* In-for-Si substitution in layer 2 of a-Ti0.50Si0.50/Si interface sample 15 (site 4, NN: 1 Ti + 4 Si): a tunnelling model on HSE06+SOC log10 of the specific contact resistance in Ω cm² -8.92